Within r2SCAN+U, K2Tl2Ni3Cl10 (No. 139) is found to have a maximum local moment m_max of 1.65 μB, a magnetisation μ_0M of 0.00 T and an energy of the lowest non-ferromagnetic order relative to the ferromagnetic state of -115 meV per magnetic atom.

Co2CrBr6 (Pnnm) was studied in r2SCAN+U+rVV10, where its maximum local moment m_max equals 3.54 μB, its magnetisation μ_0M equals 0.00 T and its energy of the lowest non-ferromagnetic order relative to the ferromagnetic state equals -38 meV per magnetic atom.

MnO (manganese(II) oxide) (No. 194) was studied in r²SCAN, where its maximum local moment m_max equals 4.17 μB, its magnetisation μ_0M equals 0.00 T and its energy of the lowest non-ferromagnetic order relative to the ferromagnetic state equals -133 meV per magnetic atom. As measured, MnO (Fm-3m) has an ordered moment of 5 μB (for Mn, neutron diffraction).

Within r²SCAN, NaNi(SO4)F (No. 15) is found to have a maximum local moment m_max of 1.67 μB, a magnetisation μ_0M of 0.00 T and an energy of the lowest non-ferromagnetic order relative to the ferromagnetic state of -14 meV per magnetic atom.

Within r²SCAN, Gd2CdPb2 (No. 127) is found to have a maximum local moment m_max of 7.20 μB, a magnetisation μ_0M of 0.00 T, an absolute value of the spin polarization at E_F of 0.0 % and an energy of the lowest non-ferromagnetic order relative to the ferromagnetic state of -20.5 meV per magnetic atom.

LiGdTi2O6 (No. 26) was studied in r2SCAN+U, where its maximum local moment m_max equals 6.86 μB, its magnetisation μ_0M equals 0.00 T and its energy of the lowest non-ferromagnetic order relative to the ferromagnetic state equals -1 meV per magnetic atom.

Within PBE, CsFeGeO4 (Cm) is found to have a maximum local moment m_max of 3.55 μB, a magnetisation μ_0M of 0.00 T and an energy of the lowest non-ferromagnetic order relative to the ferromagnetic state of -52.2 meV per magnetic atom.

Na5FeS4 (No. 11) was studied in r²SCAN, where its maximum local moment m_max equals 3.67 μB, its magnetisation μ_0M equals 0.00 T and its energy of the lowest non-ferromagnetic order relative to the ferromagnetic state equals -23 meV per magnetic atom.

Within PBE, Np3Ru4In5 (No. 123) is found to have a maximum local moment m_max of 3.87 μB, a magnetisation μ_0M of 0.43 T, an absolute value of the spin polarization at E_F of 50 % and an energy of the lowest non-ferromagnetic order relative to the ferromagnetic state of 3 meV per magnetic atom.

Within r²SCAN, chlorothionite K2Cu(SO4)Cl2 is found to have a maximum local moment m_max of 0.62 μB, a magnetisation μ_0M of 0.00 T and an energy of the lowest non-ferromagnetic order relative to the ferromagnetic state of -1 meV per magnetic atom.

NaSr2GdTe4 (I-4m2) was studied in r2SCAN+rVV10, where its maximum local moment m_max equals 7.03 μB, its magnetisation μ_0M equals 0.00 T and its energy of the lowest non-ferromagnetic order relative to the ferromagnetic state equals -4.6 meV per magnetic atom.

Within r2SCAN+rVV10, CsMoI4 (No. 160) is found to have a maximum local moment m_max of 2.23 μB, a magnetisation μ_0M of 0.00 T and an energy of the lowest non-ferromagnetic order relative to the ferromagnetic state of -110 meV per magnetic atom.

Within r2SCAN+U, Li3FePtO5 (No. 12) is found to have a maximum local moment m_max of 3.98 μB, a magnetisation μ_0M of 0.00 T and an energy of the lowest non-ferromagnetic order relative to the ferromagnetic state of -1 meV per magnetic atom.

Within r²SCAN, MnAg9O2 (P-3m1) is found to have a maximum local moment m_max of 2.92 μB, a magnetisation μ_0M of 0.00 T, an absolute value of the spin polarization at E_F of 0.0 % and an energy of the lowest non-ferromagnetic order relative to the ferromagnetic state of -47 meV per magnetic atom.

Within r²SCAN, SrFe2O4 (Cm) is found to have a maximum local moment m_max of 3.47 μB, a magnetisation μ_0M of 0.00 T and an energy of the lowest non-ferromagnetic order relative to the ferromagnetic state of -441 meV per magnetic atom.

Within r²SCAN, RbCuNpS3 (No. 63) is found to have a maximum local moment m_max of 2.98 μB and a magnetisation μ_0M of 0.23 T.

ZnNi2WO6 (No. 146) was studied in r2SCAN+U, where its maximum local moment m_max equals 1.68 μB, its magnetisation μ_0M equals 0.00 T and its energy of the lowest non-ferromagnetic order relative to the ferromagnetic state equals -15 meV per magnetic atom.

Within r2SCAN+rVV10, BaCrF5 (C2/c) is found to have a maximum local moment m_max of 2.37 μB, a magnetisation μ_0M of 0.00 T and an energy of the lowest non-ferromagnetic order relative to the ferromagnetic state of -2.7 meV per magnetic atom.

Within r²SCAN, ThCo (No. 166) is found to have a maximum local moment m_max of 0.54 μB, a magnetisation μ_0M of 0.00 T, an absolute value of the spin polarization at E_F of 0.0 % and an energy of the lowest non-ferromagnetic order relative to the ferromagnetic state of -5.6 meV per magnetic atom.

LiBi2FeS5 (No. 12) was studied in r²SCAN, where its maximum local moment m_max equals 3.76 μB, its magnetisation μ_0M equals 0.00 T and its energy of the lowest non-ferromagnetic order relative to the ferromagnetic state equals -79 meV per magnetic atom.

Within r²SCAN, UGeAs (I4/mmm) is found to have a maximum local moment m_max of 1.83 μB, a magnetisation μ_0M of 0.00 T, an absolute value of the spin polarization at E_F of 0.0 % and an energy of the lowest non-ferromagnetic order relative to the ferromagnetic state of -67.6 meV per magnetic atom.

VCrNi4Be2 (P4/mmm) was studied in r²SCAN, where its maximum local moment m_max equals 2.18 μB, its magnetisation μ_0M equals 0.23 T and its absolute value of the spin polarization at E_F equals 11 %.

Within r2SCAN+rVV10, Li2Mn3Zn2As4 (No. 121) is found to have a maximum local moment m_max of 4.11 μB, a magnetisation μ_0M of 0.00 T and an energy of the lowest non-ferromagnetic order relative to the ferromagnetic state of -306 meV per magnetic atom.

Sr3Co2O5Cl2 (No. 71) was studied in r2SCAN+U+rVV10, where its maximum local moment m_max equals 2.81 μB and its magnetisation μ_0M equals 0.00 T.

Ag4SrCu2O8 (No. 139) was studied in r²SCAN (remark: the magnetic order is undecided), where its maximum local moment m_max equals 0.25 μB, its magnetisation μ_0M equals 0.05 T, its absolute value of the spin polarization at E_F equals 6 % and its energy of the lowest non-ferromagnetic order relative to the ferromagnetic state equals -2 meV per magnetic atom.

TiFeRuAl (No. 129) was studied in r²SCAN, where its maximum local moment m_max equals 2.30 μB, its magnetisation μ_0M equals 0.00 T, its absolute value of the spin polarization at E_F equals 0.0 % and its energy of the lowest non-ferromagnetic order relative to the ferromagnetic state equals -14 meV per magnetic atom.

YNiPt2 (No. 194) was studied in r²SCAN, where its maximum local moment m_max equals 0.84 μB, its magnetisation μ_0M equals 0.16 T, its absolute value of the spin polarization at E_F equals 36 % and its energy of the lowest non-ferromagnetic order relative to the ferromagnetic state equals 8.9 meV per magnetic atom.

CuIrF6 (P-1) was studied in r²SCAN, where its maximum local moment m_max equals 0.75 μB, its magnetisation μ_0M equals 0.24 T and its energy of the lowest non-ferromagnetic order relative to the ferromagnetic state equals 10 meV per magnetic atom.

FeBrCl (No. 10) was studied in r2SCAN+rVV10, where its maximum local moment m_max equals 3.55 μB, its magnetisation μ_0M equals 0.00 T and its energy of the lowest non-ferromagnetic order relative to the ferromagnetic state equals -47 meV per magnetic atom.

FeBe3 (No. 166) was studied in r²SCAN, where its maximum local moment m_max equals 1.98 μB, its magnetisation μ_0M equals 0.61 T, its absolute value of the spin polarization at E_F equals 32 % and its energy of the lowest non-ferromagnetic order relative to the ferromagnetic state equals 36.6 meV per magnetic atom.

Sr2MnSbO6 (No. 225) was studied in r²SCAN, where its maximum local moment m_max equals 3.34 μB, its magnetisation μ_0M equals 0.38 T, its absolute value of the spin polarization at E_F equals 100 % and its energy of the lowest non-ferromagnetic order relative to the ferromagnetic state equals 28 meV per magnetic atom.

Within r2SCAN+rVV10, TiAsSe (No. 129) (remark: the magnetic order is undecided) is found to have a maximum local moment m_max of 0.30 μB, a magnetisation μ_0M of 0.07 T, an absolute value of the spin polarization at E_F of 29 % and an energy of the lowest non-ferromagnetic order relative to the ferromagnetic state of 0.0 meV per magnetic atom.